Calculated properties

DFT (PBEsol) gives the (20-21) surface of NdVGe3 (space group P63/mmc) a surface energy of 1.2 J/m².

r2SCAN meta-GGA gives the (102) surface of Zr4PtGa (space group P4/mcc) a surface energy of 1.9 J/m².